{"formula": "CaPb3", "sg": "Pm-3m", "xc": "MACE-MPA-0 (machine-learned potential)", "ΔHf [eV atom⁻¹]": -0.3}
{"formula": "monoclinic Be2Si2P3As", "sg": "#5", "xc": "SCAN+rVV10", "ΔHf [eV atom⁻¹]": -0.4}
{"formula": "PuIn3", "sg": "Pm-3m", "xc": "PET-OMat-S (machine-learned potential)", "ΔHf [eV atom⁻¹]": -0.3}
{"formula": "cubic lithium lanthanum nickel silicide (LiLaNiSi)", "sg": "#216", "xc": "GGA-PBEsol", "ΔHf [eV atom⁻¹]": -0.4}